compound & symmetry & case & method & photon energy at which the absorption coefficient reaches 10 μm⁻¹ [eV] & reflectance (589 nm) [%] & refractive index n (λ = 589 nm) & extinction coefficient k at 589 nm & refractive index n (λ = 193 nm) & extinction coefficient k at 193 nm & experiment \\
\hline
SiSe2 & Ibam & at 2 GPa & DSH & 4.304 & 17.39 & 2.430 & 0.000 & 2.953 & 1.661 & - \\
barium metasilicate (BaSiO$_{3}$) & P2$_{1}$2$_{1}$2$_{1}$ & - & r²SCAN & 6.564 & 7.014 & 1.720 & 0.000 & 2.143 & 0.109 & refractive index 1.67 \\
Bi$_{2}$GeO$_{5}$ & Cmc2$_{1}$ & - & HSE & 5.071 & 13.92 & 2.190 & 0.000 & 2.586 & 1.451 & - \\
CaTiAs$_{2}$O$_{8}$ & P$\bar{3}$ & - & DD-RSH-CAM & 6.245 & 8.805 & 1.844 & 0.000 & 2.594 & 0.241 & - \\
Li$_{2}$ZnSiS$_{2}$Te$_{2}$ & C2 & - & r²SCAN & 3.055 & 21.32 & 2.716 & 0.001 & 2.432 & 1.677 & - \\
ordered In$_{0.1}$Ga$_{0.1}$Al$_{0.8}$As$_{0.4}$P$_{0.6}$ & Pm & - & r²SCAN & 3.287 & 27.07 & 3.169 & 0.004 & 1.464 & 2.860 & - \\
SbOI & P4/nmm & - & rev-vdW-DF2 & 2.187 & 37.08 & 4.091 & 0.295 & 0.994 & 1.346 & - \\
Mg$_{2}$Ge$_{3}$ZnO$_{6}$ & Pm & - & TPSSh & 2.681 & 16.69 & 2.381 & 0.000 & 2.362 & 0.918 & - \\
Al$_{2}$B$_{6}$N$_{5}$P$_{3}$ & P3m1 & -2% uniaxial strain along [1-100] & r²SCAN & 3.718 & 21.42 & 2.723 & 0.023 & 3.055 & 1.374 & - \\
InAl$_{5}$SbAs$_{5}$ & P3m1 & - & PBE0 & 3.626 & 25.54 & 3.044 & 0.006 & 2.119 & 2.917 & - \\
Mg2AsN3 & Cmc21 & - & GGA-PBEsol & 3.950 & 16.68 & 2.381 & 0.000 & 2.193 & 1.352 & - \\
WAlO4 & C2/m & - & MGGAC & 3.568 & 18.65 & 2.519 & 0.046 & 1.575 & 0.791 & - \\
GeO & P4/nmm & - & r²SCAN+rVV10 & 2.913 & 24.70 & 2.976 & 0.000 & 2.264 & 1.660 & GeO (amorphous): refractive index 1.78 \\
antifluorite Mg2Ge & Fm-3m & - & GGA-PBEsol & 1.718 & 52.40 & 5.846 & 1.503 & 0.429 & 2.108 & refractive index 3.9 (at 550 nm, approximate value) \\
LiAg$_{2}$Cl$_{3}$ & Cmcm & - & MN15-L & 4.382 & 10.98 & 1.991 & 0.000 & 2.013 & 0.639 & - \\
BaPbAl$_{4}$Se$_{4}$Te$_{4}$ & C222 & - & r²SCAN & 2.838 & 24.83 & 2.986 & 0.000 & 1.825 & 2.049 & - \\
cubic antiperovskite Ca$_{3}$GeO & - & - & HSE12s & 1.203 & 33.84 & 3.317 & 1.191 & 1.162 & 1.473 & - \\
ordered In$_{0.25}$Al$_{0.75}$Te & P6$_{3}$mc & - & TASK & 3.373 & 21.40 & 2.721 & 0.000 & 1.873 & 2.362 & - \\
Rb$_{2}$PbCd$_{2}$Se$_{4}$ & C2/m & - & r²SCAN & 2.828 & 23.04 & 2.846 & 0.008 & 1.701 & 1.591 & - \\
delafossite silver aluminum oxide & R$\bar{3}$m & -0.75% uniaxial strain along [11-20] & GGA-PBEsol & 2.865 & 21.70 & 2.744 & 0.000 & 0.928 & 0.865 & - \\
cadmium metastannate (CdSnO$_{3}$) & R$\bar{3}$c & -2% biaxial strain in the (0001) plane & GGA-PBEsol & 2.994 & 17.29 & 2.400 & 0.217 & 2.071 & 0.979 & - \\
SrAg2SnS3Se & P2 & - & HSE & 2.864 & 21.82 & 2.753 & 0.023 & 2.329 & 1.690 & - \\
LaF3 & P63/mmc & -1% uniaxial strain along [0001] & GGA-PBEsol & 6.744 & 7.528 & 1.756 & 0.000 & 2.150 & 0.009 & unstrained LaF3 (P-3c1): refractive index 1.6 (approximate) \\
K$_{2}$NaYCl$_{6}$ & R$\bar{3}$ & -1.5% biaxial strain in the (0001) plane & HSE & 6.965 & 5.684 & 1.626 & 0.000 & 2.000 & 0.000 & - \\
orthorhombic CsPbBr3 & Pnma & - & r²SCAN & 4.190 & 12.47 & 2.092 & 0.000 & 1.232 & 1.503 & - \\
CP$_{2}$OSe$_{2}$ & P2$_{1}$2$_{1}$2$_{1}$ & - & r²SCAN+D3(BJ) & 1.423 & 21.29 & 2.472 & 0.712 & 1.836 & 1.104 & - \\
CaCu$_{2}$GeSe$_{4}$ & I$\bar{4}$ & - & r²SCAN & 1.257 & 23.72 & 2.411 & 1.004 & 2.075 & 1.652 & - \\
Pb6S2SeTe3 & C2/m & - & HSE & 1.768 & 53.47 & 6.163 & 1.292 & 0.854 & 1.486 & - \\
InGa$_{6}$P$_{4}$Sb$_{3}$ & Cm & +1% uniaxial strain along [010] & r²SCAN & 1.973 & 38.72 & 4.187 & 0.651 & 1.112 & 2.598 & - \\
In2Al5Sb6As & R3m & - & r²SCAN & 2.115 & 38.46 & 4.215 & 0.452 & 0.887 & 2.277 & - \\
PbHg$_{2}$Zn$_{3}$Se$_{6}$ & Pmm2 & - & Hartree-Fock & 7.191 & 12.12 & 2.068 & 0.000 & 2.517 & 0.000 & - \\
N & P63/mmc & at 1.5 GPa & HSE06+D3 & 9.841 & 2.828 & 1.404 & 0.000 & 1.490 & 0.000 & N2 (solid) at ambient pressure: refractive index 1.22 (4 K) \\